Calculated properties

Q: What does PET-OMat-S (machine-learned potential) give for Nb2Ta8C7S in Cm (close pair)?
A: The energy of the pair relative to the two isolated defects is -0.394 eV.